P21/c MoO2(010) on F-43m AlP(110) was studied in r²SCAN+rVV10 with HSE06 band edges (remark: this method failed a lab check: a barrier's change between two metals on one substrate), where its Φ$_{Bn}$ equals 0.865 eV and its Φ$_{Bp}$ equals 1.40 eV.
Within r²SCAN+rVV10 with HSE06 band edges, a fcc Pd (100)/tetragonal AgLaOS (102) stack (remark: this method failed a lab check: a barrier's change between two metals on one substrate) is found to have a Φ$_{Bn}$ of 1.27 eV and a Φ$_{Bp}$ of 1.12 eV.
a hexagonal Be (0001)/rock-salt MgO (100) stack was studied in r²SCAN+rVV10 with HSE06 band edges (remark: this method failed a lab check: a barrier's change between two metals on one substrate), where its Φ$_{Bn}$ equals 4.31 eV and its Φ$_{Bp}$ equals 2.38 eV.
Within r²SCAN+rVV10 with HSE06 band edges, Im-3m Na(110) on C2/m AlWO4(20-1) (remark: this method failed a lab check: a barrier's change between two metals on one substrate) is found to have a Φ$_{Bn}$ of 0.343 eV and a Φ$_{Bp}$ of 1.99 eV.